Calculated properties

zircon (ZrSiO4), F replacing O, charge 0, spin 1/2, about Cs symmetry, nucleus: Zr with 8 O at 2.12 to 2.31 Å, 3.63 Å from the atom with the most spin by PBEsol on HSE06 geometries (remark: this charge is never the stable one) -> site spin magnetisation (Voronoi-cell integration) 0.007 electrons
beta-Si3N4 (space group P63/m), complex formed by Al replacing Si and Hf replacing Si, charge 0, spin 1/2, about Cs symmetry, nucleus: Si with 4 N at 1.73 to 1.75 Å, 3.26 Å from the atom with the most spin, mean of 2 alike by r2SCAN on HSE06 geometries -> site spin magnetisation (Voronoi-cell integration) 0.000 electrons
InP, complex formed by an In monovacancy and an interstitial H atom, charge -1, spin 1/2, about Cs symmetry, nucleus: P with 4 In at 2.56 to 2.57 Å, 4.05 Å from the atom with the most spin by DFT-HSE06 -> site spin magnetisation (Voronoi-cell integration) 0.039 electrons, l = 0 projected spin population in the atom's PAW sphere 0.002 electrons, net p-electron spin within the atom's projector augmented-wave sphere 0.022 electrons
Si2N2O (space group Cmc21), Co replacing Si, charge -2, spin 3/2, about C1 symmetry, nucleus: Si with 1 O at 1.64 Å and 3 N at 1.65 to 1.75 Å, 3.16 Å from the atom with the most spin by PBEsol on HSE06 geometries -> site spin magnetisation (Voronoi-cell integration) 0.009 electrons
rutile SnO2 (space group P42/mnm), Al on Sn's site next to Sb on Sn's site, charge +1, spin 1/2, about C1 symmetry, nucleus: Sn with 6 O at 2.06 to 2.11 Å, 3.67 Å from the atom with the most spin by PBEsol on HSE06 geometries -> site spin magnetisation (Voronoi-cell integration) -0.001 electrons
monoclinic HfO2 (space group P21/c), Nb on Hf's site next to S on O's site, charge -1, spin 1, on the O site with 3 Hf at a mean 2.08 Å, about C1 symmetry, nucleus: O with 2 Hf at 2.02 to 2.05 Å and 1 Nb at 2.16 Å, 2.16 Å from the atom with the most spin by r2SCAN on HSE06 geometries -> site spin magnetisation (Voronoi-cell integration) 0.058 electrons
4H-SiC, complex formed by Mg replacing Si and P replacing C, 4H polytype, charge +1, spin 1, on the quasi-cubic site of C and the quasi-cubic site of Si, about Cs symmetry, nucleus: Si with 4 C at 1.86 to 1.92 Å, 1.89 Å from the atom with the most spin, mean of 2 alike by r2SCAN on HSE06 geometries -> site spin magnetisation (Voronoi-cell integration) 0.009 electrons
rutile TiO2 (space group P42/mnm), Mo on Ti's site, charge -1, spin 3/2, about D2h symmetry, nucleus: Ti with 6 O at 1.90 to 2.01 Å, 2.95 Å from the atom with the most spin, mean of 2 alike by PBEsol on HSE06 geometries -> site spin magnetisation (Voronoi-cell integration) 0.081 electrons